| Formula | System | Theory | Remark | Base-10 logarithm of the equilibrium fractional coverage of the intact adsorbate at 250 °C, without reactions |
|---|---|---|---|---|
| a-Si<sub>3</sub>N<sub>4</sub> with 4.3 NH<sub>2</sub>/nm² and 4.3 NH/nm² | H2O adsorbed on a full inhibitor layer of 2,2,6,6-tetramethyl-3,5-heptanedione (enol) (bound by Hthd + NH2* → C11H19O2* + NH3; 1.7 per nm²), lateral cell area 1.16 nm², under 10 Pa of gas | transition-state theory on ωB97M-V//r2SCAN+rVV10 | r2SCAN+rVV10 missed its lab check on layers' densities and losses; one patch of a glass that a learned potential made; the slab has a lower form | -9.5 |
| clean W(110) surface | HfCl4 adsorbed on a full inhibitor layer of 1-octanethiol (bound by OctSH → C8H17S* + ½ H2; 6.1 per nm²), less one molecule per cell,, lateral cell area 1.48 nm², under 10 Pa of gas | transition-state theory on optB88-vdW//r2SCAN+rVV10 | not checked against measurements; with estimated vibrations | -9.4 |